Formula & Case & Functional & Remark & Spin-up minus spin-down p occupation in the atom's PAW sphere [electrons] \\
\hline
anatase (O2Ti) & Ni on the Ti site, charge +2, spin 1, about C2 symmetry, nucleus: O with 3 Ti at 1.92 to 1.99 Å, 2.75 Å from the atom with the most spin, mean of 2 alike & HSE06 & a lower, rearranged state exists & 0.029 \\